Simulation summary

We ran hybrid DFT (HSE06) on a Si dangling bond (backed by two O and one Si) with added SH near the interface of SiO2 on Si(110) (at a depth of 1.4 Å in amorphous SiO2 from interface 1) (remark: one site in one model; the site was built around H, so may be tight; a lower structure may be missing; not checked against measurements) and found that its binding energy of SH at the defect relative to a free SH radical (positive if bound), same charge 0 before and after is 2.97 eV, its binding energy (positive if bound) relative to a free SH radical (Fermi level at the VBM of Si) is 2.36 eV, its binding energy (positive if bound) relative to a free SH radical (Fermi level at mid-gap of Si) is 2.92 eV and its binding energy (positive if bound) relative to a free SH radical (Fermi level at the CBM of Si) is 2.97 eV.

We ran hybrid DFT (HSE06) on Si on N's site next to a vacancy of N in beta-Si3N4 (P63/m) (charge -1, spin 1/2, on the N site with 3 Si at a mean 1.74 Å and the N site with 3 Si at a mean 1.74 Å, about C1 symmetry, nucleus: N with 3 Si at 1.71 to 1.76 Å, 1.76 Å from the atom with the most spin) (remark: this charge is never the stable one) and found that its Np↑ − Np↓ in the atom's PAW sphere is 0.011 electrons.

We ran transition-state theory on optB88-vdW//r2SCAN+rVV10 on the reaction Mo(CO)6 → Mo(CO)5* + CO on a-InGaZnO4 with a surface OH coverage of 6.9 per nm² (1.16 nm² surface unit cell, gas-phase pressure of 10 Pa) (remark: r2SCAN+rVV10 missed its lab check on sticking probabilities; one patch of a glass that a learned potential made; the slab has a lower form) and found that its log10 of the net rate per site in s⁻¹ at 150 °C, ignoring competing reactions is -3.7, its log10 of the net rate per site in s⁻¹ at 250 °C, ignoring competing reactions is -3.1, its log10 of the net rate per site in s⁻¹ at 350 °C, ignoring competing reactions is -2.6 and its log10 of the net rate per site in s⁻¹ at 450 °C, ignoring competing reactions is -2.2.

We ran hybrid DFT (HSE06) on Nb on W's site in 2H-WS2 (P63/mmc) (remark: may be too deep; less sure for a partly filled d or f shell; this method missed its lab check) and found that its (0/-) thermodynamic transition level above the valence band edge is 0.12 eV and its (0/-) thermodynamic transition level below the conduction band edge is 1.47 eV.

When an O atom (bonded to 2 In and 3 Zn; 2.58 Å from the defect) at an O vacancy (charge 0; the missing O was bonded to 2 In and 2 Zn; nearest metals Zn at 1.5 Å, In at 1.9 Å, In at 2.4 Å, Zn at 2.6 Å and Zn at 3.0 Å) in amorphous indium zinc oxide with an atomic In:Zn ratio of 1:3 is calculated with HSE06 on r2SCAN geometries (remark: such values missed their lab check; a learned potential made the glass; it may ionize in a larger cell; includes a lasting rearrangement of the glass), the ¹⁷O NMR quadrupolar coupling parameter C_Q is 1.74 MHz.

We ran HSE06 + transition-state theory with a kT/h prefactor on threefold-coordinated Si with back bonds to one Ge, one O and one Si near the interface of HfO2/SiO2 on Si-strained Si0.75Ge0.25(001) (0.6 Å into the Si0.75Ge0.25 from interface 1, the upper (001) face of Si0.75Ge0.25 against SiO2, total charge 0, reaction: Si-H → H in one of that atom's back bonds) (remark: one path at one site in one model; this method missed its lab check) and found that its lg(kf/s⁻¹), ZPE-corrected, at 125 °C is -14.5 and its lg(kf/s⁻¹), ZPE-corrected, at 400 °C is -3.1.

When the reaction WBr4* → WBr3* + Br* on Si-terminated tetragonal WSi2(112) is calculated with RPBE//rev-vdW-DF2 (remark: this method puts whole depositions too far uphill; the surface itself rearranges), the reaction energy with each species adsorbed separately is -2.34 eV.

We ran r2SCAN+rVV10//rev-vdW-DF2 on the reaction AlH2(N(CH3)2)* → AlH2* + N(CH3)2* on Al/Sc-terminated Al3Sc(111) (remark: the same calculation in rev-vdW-DF2 missed its lab check) and found that its forward barrier Ea,fwd, referenced to the adsorbed reactant is 0.72 eV and its transition-state level on the energy profile, with the gas-phase reactant as zero is -1.46 eV.